Simulation summary

compound, symmetry, measured, theory, result
ScInGa2O6, R3, -, DFT-PBEsol, static dielectric constant 16.2
wurtzite GaN, P6₃mc, "band gap = 3.4 eV (wurtzite, at Γ)", PBE+D3, calculated smallest direct gap 1.811 eV
OsPSb, Pmn2₁, -, PET-MAD-S 1.6 (machine-learned potential), volume 18.3 Å³ per atom
TiIn, P-6m2, -, DFT-PBE, density 6.700 g/cm³; mean distance to the nearest neighbour 3.013 Å; lattice constant a 3.099 Å; lattice constant c 4.848 Å; shortest distance from In to another atom 3.013 Å